DFT results

crystal  space group  case  functional  remark  result
CaF2  Fm-3m  O on F's site next to Y on Ca's site, charge 0, atom: Ca with 1 O at 2.30 Å and 7 F at 2.36 to 2.43 Å, 2.3 Å from the defect  r2SCAN ΔSCF  such values missed their lab check, which had only other elements  ΔE_B(Ca 2p) relative to the perfect crystal -0.62 eV; Ca 2p BE shift due to initial-state effects, relative to the perfect lattice -0.36 eV; final-state term of the Ca 2p CLS (referenced to the defect-free bulk) -0.26 eV
m-hafnia  -  W–Ca defect pair (W_Hf–Ca_Hf), charge 0, atom: Ca with 7 O at 2.19 to 2.42 Å, part of the defect  HSE06 ΔSCF on r2SCAN geometries  such values missed their lab check, which had only other elements  Ca 2p core-level shift with respect to Ca_Hf in the -2 charge state 0.67 eV
w-aluminum nitride  -  Si–Ca defect pair (Si_Al–Ca_Al), charge 0, atom: Ca with 5 N at 2.18 to 2.95 Å, part of the defect  r2SCAN ΔSCF  such values missed their lab check, which had only other elements  Ca 2p core-level shift with respect to Ca_Al in the -1 charge state 0.60 eV; initial-state Ca 2p binding-energy shift with respect to the Ca_Al defect with charge -1 0.59 eV; core-hole screening contribution to the Ca 2p binding-energy shift with respect to substitutional Ca_Al with charge -1 0.01 eV
monoclinic ZrO2  P21/c  Ca on Zr's site next to Cl on O's site, charge -1, on the O site with 3 Zr at 2.05 to 2.16 Å, atom: Ca with 6 O at 2.21 to 2.44 Å and 1 Cl at 2.66 Å, part of the defect  PBEsol ΔSCF on r2SCAN geometries  such values missed their lab check, which had only other elements  Ca 2p core-level shift with respect to Ca_Zr in the -2 charge state 0.46 eV